First-principles data

Formula, Space group, Case, Method, Remark, Result
zinc-blende AlP, F-43m, +1% uniaxial strain along [110], rSCAN, -, E_strain 0.824 meV per atom; uniaxial stress (tension positive) 1.343 GPa
ScInGeAl, P-1, -, DFT (PBEsol), -, density of electronic states g(E) within roughly 0.4 eV on either side of the Fermi level 0.401 states/eV per atom; maximum zone-centre vibrational frequency of the computational cell 275.3 cm^-1
SnAg₅, "P6̄2m, No. 189", "biaxial ε_∥ = -1%, (0001) plane", PET-OMat-S (machine-learned potential), -, lowest q = 0 optical phonon frequency ν_opt (minus sign if imaginary) 52.22 cm^-1
Au₂Mg₂Ba, "I4/mmm, No. 139", -, DFT-LDA, without LO-TO splitting, ω_max(Γ) 272 cm^-1
InY₅N₆, "P2/m, No. 10", -, PET-MAD-S 1.6 (machine-learned potential), -, E_form -1.67 eV atom⁻¹
Rh₃Ca₂As, "R3̄m, No. 166", "biaxial ε_∥ = -1%, (0001) plane", PET-OMAD-S (machine-learned potential), without LO-TO splitting, ω_max(Γ) 284 cm^-1
IrTeBr, "P3m1, No. 156", at the lattice parameters of IrTeCl, PET-MAD-S 1.6+D3(BJ) (machine-learned potential), without LO-TO splitting, ω_max(Γ) 232 cm^-1
In₃Al₅, "Amm2, No. 38", -, PET-MAD-S 1.6 (machine-learned potential), doubtful: it relaxed to a cell whose proportions differ from the given one's by over 8%, E_form 0.18 eV atom⁻¹
Mo₂WTa₃, "P4/mmm, No. 123", -, r2SCAN meta-GGA, -, lowest q = 0 optical phonon frequency ν_opt (minus sign if imaginary) 65.11 cm^-1
Sn₂AuInAg₂, "P4̄m2, No. 115", -, r2SCAN+rVV10, -, density of electronic states g(E) within roughly 0.2 eV on either side of the Fermi level 0.349 states/eV per atom
AlGa₂Pt₂, "P3̄m1, No. 164", -, DFT (PBEsol), -, "lowest q = 0 optical phonon frequency ν_opt (minus sign if imaginary) 94.10 cm^-1; phonon contribution to the basal-plane electrical resistivity at 300 K 9.274 μΩ-cm; ρ_c (phonon-limited, 300 K) 13.99 μΩ-cm; electron-phonon coupling constant λ 0.266; electron mean free path at 300 K 16.50 nm"
Hg₂Cd₄Se₂TeS₃, "C2, No. 5", under 4 GPa, HSE06 hybrid DFT, without LO-TO splitting, ω_max(Γ) 299 cm^-1
Hf₂Se₄BrCl₃, "P1, No. 1", -, rVV10, -, hole effective mass (harmonic mean over directions) 1.958 m0; isotropic shear modulus μ (Hill approximation) 12.79 GPa; VRH Young's modulus 33.29 GPa; maximum zone-centre vibrational frequency of the computational cell 293.9 cm^-1; HfSe₂Cl₂–HfSe₂Br₂ mixing energy (P1̄ endmembers as reference) 0.901 meV per atom; ν (Hill average) 0.302
NiSrF₆, "R3̄m, No. 166", under 16 GPa, DFT (PBEsol), -, lowest q = 0 optical phonon frequency ν_opt (minus sign if imaginary) -114.7 cm^-1
Cu₂AgPt, "P2/m, No. 10", -, revTPSS, doubtful: it includes the strain energy of another functional's geometry, E_form 0.01 eV atom⁻¹
CrB-type CaSi, -, -1% strain applied along the [100] axis, SevenNet-0 (machine-learned potential), -, E_strain 0.509 meV per atom; uniaxial stress (tension positive) -0.689 GPa
Sc2SeTe, P63/mmc, -, MACE-MPA-0 (machine-learned potential), -, lowest q = 0 optical phonon frequency ν_opt (minus sign if imaginary) 68.35 cm^-1
LiPd₂Pt, "P4/mmm, No. 123", -, HSE06 hybrid DFT, -, lowest q = 0 optical phonon frequency ν_opt (minus sign if imaginary) 123.6 cm^-1
AlAg₂KF₆, "Fm3̄m, No. 225", -, HSE06+BSE, -, binding energy of the lowest zero-momentum exciton 2.696 eV
Pt₅Co, "P6̄2m, No. 189", -, HSE03, "doubtful: the run may have ended in a false, metastable or unconverged electronic or spin state", net spin moment 0.73 μB/atom
BaKSb, "F4̄3m, No. 216", -, DFT (PBEsol), -, isotropic shear modulus μ (Hill approximation) 9.80 GPa; VRH Young's modulus 25.43 GPa; elastic stiffness constant C11 36.79 GPa; elastic stiffness constant C12 12.94 GPa; elastic stiffness constant C44 8.60 GPa
InGeTe, "R3̄m, No. 166", -, rVV10, -, isotropic shear modulus μ (Hill approximation) 15.68 GPa; VRH Young's modulus 39.75 GPa; elastic stiffness constant C11 59.88 GPa; elastic stiffness constant C12 17.77 GPa; elastic stiffness constant C13 14.54 GPa; elastic stiffness constant C33 45.94 GPa
MgLiNaSe₂, "P3m1, No. 156", at the lattice parameters of NaLiMgS₂, ωB97X, -, calculated min. direct gap 8.354 eV
Al₃ScO₆, "P6̄m2, No. 187", -, DFT (PBEsol), -, θ_D^el 637.9 K
Sn₄SiGe₃, "R3m, No. 160", -, optB88-vdW, -, density of electronic states g(E) within roughly 0.2 eV on either side of the Fermi level 0.138 states/eV per atom
Ir₂VTaO₈, "Immm, No. 71", "biaxial ε_∥ = +0.5%, (001) plane", N12, -, density of electronic states g(E) within roughly 0.4 eV on either side of the Fermi level 0.498 states/eV per atom; maximum atom-resolved spin moment 0.000 μB; E_strain 0.972 meV per atom; direction-averaged in-plane stress σ_ip (positive for tension) 3.375 GPa
CuKO, "I4/mmm, No. 139", "biaxial ε_∥ = -3%, (001) plane", SevenNet-l3i5 (machine-learned potential), -, E_strain 9.344 meV per atom; direction-averaged in-plane stress σ_ip (positive for tension) -2.592 GPa
Al₂In₃P₂As₃, "Imm2, No. 44", -, r2SCAN meta-GGA, -, hole effective mass (harmonic mean over directions) 0.205 m0
Rb2NaInBr4, P2/m, -, DFT (PBEsol), -, polycrystalline shear wave velocity 1.406 km s⁻¹; θ_D^el 143.0 K
CaO, -, "+3.6% shear, axes [110] and [001]", r2SCAN meta-GGA, -, average nearest-neighbor distance 2.398 Å; shortest bond length from O to its first coordination sphere 2.398 Å; maximum first-shell bond length around oxygen 2.398 Å
Ca2GaGe, Amm2, -, r2SCAN meta-GGA, -, V/N 25.4 Å^3/atom
Mg5S3Se2, Cm, -1.2% biaxial strain in the (001) plane, r2SCAN meta-GGA, -, static k value 6.4